{"compound": "triclinic Bi25GaO39", "space_group": "P1, no. 1", "system": "Ga antisite on the Bi site (Ga(Bi)), on the 1a site, fractional coordinates 0.25, 0.07, 0.58", "method": "r2SCAN with HSE06 band edges", "remark": "further charges may be stable", "FWHM at 300 K of the luminescence from hole capture by a centre of charge -2 [eV]": 0.54}
{"compound": "trigonal As2Be2Ca (0001) surface", "space_group": "P-3m1, no. 164", "system": "Be termination above As, from the bulk band edges", "method": "DFT (r2SCAN)", "EA [eV]": 3.7}